Q: What does B3LYP-D4/C-PCM give for the third transition state in the aqueous cleavage of the W-O bond of WO2(OH)-OWO2OH (a cluster model of WO3) by H3PO4 (no further explicit waters, etchant at 1 mol/L, a path on which the metal first binds the new group; at this point: W-O breaks)?
A: The W-O distance (bond to the leaving group) is 3.088 Å and the magnitude of the imaginary frequency is 78 cm-1.

Q: What does TASK give for near-interface C_O plus H in an a-Al2O3/a-In3GaZn2O8 stack (0.3 Å into the amorphous Al2O3 from interface 1) (remark: one site in one model; one charge is only metastable; the passivant doesn't stay bonded at the defect; includes a wider rearrangement of the stack; an unsure charge correction; the same calculation in HSE06 missed its lab check)?
A: The transition level above valence band of amorphous In3GaZn2O8 (+5/+4) is 3.19 eV.